| Formula | Symmetry | Case | Functional | Remark | Formation energy [eV] |
|---|---|---|---|---|---|
| tetragonal MoGeSi | I4mm | neutral interstitial carbon (C_i), 27-atom simulation cell, with respect to the elemental phases | GGA-PBEsol | - | 3.92 |
| trigonal Mg2ZnO3 | P-3m1 | neutral zinc vacancy defect (VZn), 48-atom simulation cell, with respect to the elemental phases | MACE-MPA-0 (machine-learned potential) | - | 2.57 |
| hexagonal CuGa2SiN4 | P-6m2 | neutral silicon vacancy defect (VSi), 32-atom simulation cell, with respect to the elemental phases | PBE+D3 | doubtful: it includes the strain energy of another functional's geometry | 8.16 |
| wurtzite AlP | P63mc | neutral F interstitial, 36-atom cell, P-rich | r2SCAN+D3(BJ) | doubtful: it includes the strain energy of another functional's geometry | -1.98 |
| tetragonal RbZn4As3 | P4/mmm | neutral antisite arsenic on the zinc sublattice (AsZn), 32-atom simulation cell, with respect to the elemental phases | GGA-PBEsol | - | 1.65 |
| CuFeMn2O6 | R3 | neutral Cu vacancy, 40-atom cell, from the pure elements | GGA-PBEsol | - | 0.37 |
| monoclinic Y3Sc4InN8 | Pm | neutral scandium vacancy defect (VSc) (site 3 of 4), 32-atom simulation cell, with respect to the elemental phases | GGA-PBE | - | 8.59 |
| tetragonal ordered HfSn0.25Ge0.25Si0.5O4 | P-4m2 | neutral antisite silicon on the hafnium sublattice (SiHf) (site 3 of 3), 24-atom simulation cell, with respect to the elemental phases | MACE-MPA-0 (machine-learned potential) | - | 6.04 |